Calculated properties

Within r2SCAN+rVV10, a surface O atom (bonded to Ga and In; accepting an H bond from N; 1.2 Å below the adsorbate-free surface's top heavy atom) beside reacted ZrCp(NMe2)3 (turned into C11H24N3Zr (with H from the slab, on Ga and O)) on non-crystalline InGaZnO4 carrying 6.9 OH per nm² of surface (0.86 nm⁻² coverage) (remark: one small patch, and a learned potential made the glass; the surface is metastable, as it has a lower form; other products may be lower) is found to have an O–Ga bond length of 1.80 Å, an O–In bond length of 2.07 Å and a H···A distance as acceptor A in N–H···A of 1.59 Å.